1. bare (0001) face of beta-Si3N4, O atom (bonded to C, and to Si of the surface; one of 2 alike) of intact adsorbed Mo(CO)6, at a coverage of 0.67/nm²: r²SCAN ΔSCF on r²SCAN+rVV10 geometries (remark: not checked against measurements; the surface is metastable, as it has a lower form; at best metastable, as a reacted form is lower) core-level O 1s binding-energy shift relative to O bonded to C in gaseous hexacarbonylmolybdenum -1.74 eV, initial-state part of the O 1s shift (relative to O bonded to C in gaseous hexacarbonylmolybdenum) -0.84 eV, final-state (screening) part of the O 1s shift (relative to O bonded to C in gaseous hexacarbonylmolybdenum) -0.90 eV
2. Sb_4 cluster on 1L-MoSe2, non-reacted adsorption configuration: rev-vdW-DF2 (remark: the same calculation in r2SCAN+rVV10 missed its lab check) energy change on going from the flat-lying to the heaped or upright form -1.66 eV